- amorphous InGaZnO4 (cooled at 3 K/ps), O atom (bonded to 1 In, 1 Ga and 1 Zn at 1.81 to 2.16 Å), defect-free, quenched sample 3: r2SCAN with semicore states (remark: such values missed their lab check; a learned potential made the glass) ¹⁷O NMR quadrupolar coupling parameter C_Q 5.44 MHz